Calculated properties

In experiments on NaMnO2 (β, Pmmn), the density is 4.2 g/cm³. Calculations on α-sodium manganese(III) oxide with PBE yield a volumetric mass density of 4.23 g cm⁻³, a decomposition energy (negative if stable) of 54 meV atom⁻¹, an E_coh of 4.48 eV atom⁻¹ and a density of states at the Fermi level of 0.05 per eV per atom.

With r2SCAN, we obtain for ZrSeCl2 (Pnma) an average volume per atom of 29.3 Å3/atom.

Calculations on CdSi2Te (P222_1) with r2SCAN yield a volumetric mass density of 4.57 g cm⁻³, a decomposition energy (negative if stable) of 439 meV atom⁻¹, an E_coh of 3.01 eV atom⁻¹ and a density of states at the Fermi level of 0.03 per eV per atom.

Calculations on NaAgCuFeO4 (P3m1) with r2SCAN+U yield a maximum magnetic moment on an individual atom of 4.00 μ_B, a spontaneous magnetization of 0.39 T and an energy change from FM to the most stable non-FM ordering of -5 meV per magnetic atom.